Simulation summary

According to rev-vdW-DF2, the (11$\bar{2}$0) surface plane of YSeF (P6$_{3}$/mmc) (slab thickness = 7.9 Å) has a calculated E$_{g}$ of 2.13 eV.

At the BEEF-vdW level, a neutral Co$_{Ga}$ center in Ti$_{2}$Co$_{2}$Ni$_{2}$GaAl (P$\bar{4}$m2) (32-atom simulation cell) shows a density of states within about 0.4 eV of the Fermi energy of 0.892 states/eV per atom, a near-E$_{F}$ spin polarization of -13.32 %, a net spin magnetic moment per cell of 7.762 μ_B and a largest atomic spin magnetic moment of 1.486 μ_B.

According to MACE-MPA-0 (machine-learned potential), AgInHfS$_{3}$ (Cmcm) has an atomic volume of 23.7 A^3/atom.

At the PET-OMAD-S+D3(BJ) (machine-learned potential) level, Sb6S3Se2Te4 (Cm) shows an isotropic shear modulus μ (Hill approximation) of 19.18 GPa, a Young's modulus E in the Hill approximation of 50.25 GPa and a Poisson's ratio ν$_{H}$ in the Hill approximation of 0.310.

At the v2-sregTM level, the (110) surface of MgLaYAl (F-43m) (7.9 Å film) shows a density of states within about 0.2 eV of the Fermi energy of 0.879 states/eV per atom.

At the vdW-DF-cx level, Ta$_{2}$PdC (R$\bar{3}$m) shows a density of states within about 0.4 eV of the Fermi energy of 0.553 states/eV per atom.

According to HSE06+D3(BJ), Sn$_{4}$PtS$_{9}$Se (Cm) has a calculated largest energy gap near the Fermi level of 2.105 eV and a calculated energy separation between the highest filled and lowest empty states of 2.105 eV.

At the r2SCAN+SOC level, Ti$_{3}$TaIn$_{2}$ (P4/mmm) shows a density of states within about 0.2 eV of the Fermi energy of 0.626 states/eV per atom.

According to r²SCAN, MgPt$_{4}$Ni$_{2}$Pd$_{2}$ (Imm2) has a calculated E$_{g}$ of 0.00 eV.

At the r2SCAN+D3(BJ) level, a neutral S-on-Se antisite (site 3 of 4) in Zn3SSe2 (Cm) (36-atom cell, from the pure elements) shows a defect formation enthalpy ΔH$_{f}$ of -0.37 eV.

At the r²SCAN level, a neutral Vac$_{Sc}$ center in Sc$_{2}$HfIr$_{9}$ (P4/mmm) (24-atom supercell, referenced to the pure elements) shows a defect formation enthalpy ΔH$_{f}$ of 5.01 eV.

According to r²SCAN, the (10-10) surface of MgLaRu (P-62m) (12.5 Å film) has a WF of 2.75 eV.

At the GGA-PBEsol level, a neutral P$_{i}$ center in RhPO$_{5}$ (C2/c) (28-atom simulation cell) shows a density of states within about 0.4 eV of the Fermi energy of 0.292 states/eV per atom, a near-E$_{F}$ spin polarization of -5.19 %, a net spin magnetic moment per cell of 0.818 μ_B and a largest atomic spin magnetic moment of 0.230 μ_B.

At the MN15-L level, rhombohedral Bi (R$\bar{3}$m) (remark: doubtful) shows a density of states within about 0.4 eV of the Fermi energy of 0.179 states/eV per atom.

At the MACE-MPA-0 (machine-learned potential) level, a Mn$_{Cu}$ center in CaCuSn (P4/nmm) (on 1 of 8 sublattice sites) shows a ΔE$_{sub}$ of 0.49 eV.

According to MACE-MPA-0 (machine-learned potential), Ru2P3N (Pm) has an atomic volume of 13.3 A^3/atom.

At the GGA-PBEsol level, Cu substituting for Al in MgAl2O4 spinel (Fd-3m) (1 in 16) shows a net spin magnetic moment per cell of 1.998 μ_B and a largest atomic spin magnetic moment of 0.883 μ_B.

According to r²SCAN, a neutral Pd-on-Se antisite in K2Pd3Se4 (Fddd) (36-atom cell) has a max. displacement of host atoms of 0.557 Å.

According to GGA-PBEsol, a neutral Vac$_{Cu}$ center (site 3 of 5) in AgCu$_{9}$ (Pmmm) (40-atom host supercell, Cu-rich regime) has a defect formation enthalpy ΔH$_{f}$ of 0.90 eV.

At the MS-B86bl level, an As$_{S}$ center (site 2 of 7) in TiSn$_{3}$S$_{7}$Te (P3m1) (on 1 of 21 sublattice sites) (remark: doubtful: it includes the strain energy of another functional's geometry) shows a ΔE$_{sub}$ of 1.84 eV.

At the HSE level, Li$_{3}$Ce$_{2}$C$_{4}$O$_{12}$F (P6$_{3}$/mmc) shows a magnetic moment of 0.09 μ_B/atom.

When undoped ZnSiP2 (I-42d) is measured, the band gap is 2.14 eV (124 K, pseudodirect or indirect, weak, E perpendicular to c, possibly defect-related, absorption). According to SG4, Cl substituting for P in chalcopyrite ZnSiP2 (I-42d) (1 in 16) has a calculated largest energy gap near the Fermi level of 0.478 eV and a calculated energy separation between the highest filled and lowest empty states of 0.405 eV.

At the RS-DDH level, a N$_{O}$ center in ordered Mg$_{0.75}$Zn$_{0.25}$O (P$\bar{4}$3m) (on 1 of 16 sublattice sites) (remark: doubtful) shows a calculated largest energy gap near the Fermi level of 2.100 eV.

According to SevenNet-l3i5 (machine-learned potential), MgYCoCu3 (R3m) has a formation energy of -0.20 eV/atom.

According to HSE, a Bi$_{Se}$ center (4-fold site) in Cr$_{4}$TiSe$_{8}$ (P$\bar{3}$m1) (on 1 of 16 sublattice sites) (remark: doubtful: the run may have ended in a false, metastable or unconverged electronic or spin state) has a density of states within about 0.4 eV of the Fermi energy of 0.160 states/eV per atom, a near-E$_{F}$ spin polarization of 6.45 %, a net spin magnetic moment per cell of 24.86 μ_B and a largest atomic spin magnetic moment of 3.433 μ_B.

According to GGA-PBEsol, the (010) surface plane of Hf$_{2}$Zr$_{2}$NbN$_{5}$ (Imm2) (slab thickness = 6.8 Å) has a mean distance to the closest neighbouring atom of 2.171 Å, a film thickness t from the outermost nuclear positions of 4.721 Å and a shortest interatomic distance of 2.021 Å.

According to HSE06+D3, an ultrathin sheet of Sc$_{2}$S$_{3}$ (P$\bar{3}$m1) (1 ML) has an ionisation energy of 7.76 eV.

At the GGA-PBEsol level, the (110) surface plane of PdTl$_{2}$F$_{6}$ (Fm$\bar{3}$m) (slab thickness = 12.1 Å) shows a calculated E$_{g}$ of 1.65 eV.

At the GGA-PBEsol level, Mg3Y3PdCuGa (P-6) shows a formation energy of -0.47 eV/atom.

At the HSE level, the (010) surface of Sr2GeO4 (Fddd) (5.2 Å film) shows a CBM depth below vacuum of 2.23 eV.

According to GGA-PBEsol, Ti$_{8}$Mn$_{2}$CoRh$_{5}$ (I4/mmm) has a density of 8.042 g/cc, a mean distance to the closest neighbouring atom of 2.591 Å, a unit-cell parameter a of 4.252 Å, a cell parameter along the c axis of 24.35 Å, an average distance from Rh to its 14 nearest neighbors of 2.806 Å and an average distance from Co to its 14 nearest neighbors of 2.785 Å.

At the HSE level, a neutral Vac$_{S}$ center (next to 2 Cd, 1 Hg and 1 Mg) in Mg$_{2}$Cd$_{3}$HgS$_{6}$ (Cm) (36-atom simulation cell) shows a mean outward displacement of first-shell atoms from the defect site of -0.227 Å and a max. displacement of host atoms of 1.147 Å.